| Compound | Symmetry | System | Functional | Energy relative to the unstrained cell [meV/atom] | Mean in-plane stress, positive in tension [GPa] |
|---|---|---|---|---|---|
| ZnSe | P3m1 | +1% biaxial strain in the (0001) plane | r2SCAN meta-GGA | 1.882 | 1.305 |
| PbCdSnS3 | P3m1 | -0.75% biaxial strain in the (0001) plane | r2SCAN meta-GGA | 0.850 | -0.754 |